Computed values

* SnSi3C2Ge2 (space group P-4m2, tetragonal): GFN1-xTB (tight binding) cell volume per atom 16.1 Å^3/atom
* Ir3Al (space group I4/mcm, tetragonal), (001) in-plane biaxial strain of +1%: r²SCAN strain perpendicular to the (001) plane -1.008 %
* Ni4CuAgIn6 (space group P2/m, monoclinic), +2.4% strain applied along the [100] axis: r²SCAN unit-cell parameter a 5.384 Å, length of lattice vector b 8.830 Å, unit-cell parameter c 5.322 Å, ρ 8.277 g cm⁻³, mean NN distance 2.648 Å, min. In–1NN distance 2.632 Å
* ScHI2 (space group R3m, rhombohedral): GGA-PBEsol directionally averaged hole effective mass (harmonic mean) 1.211 m_0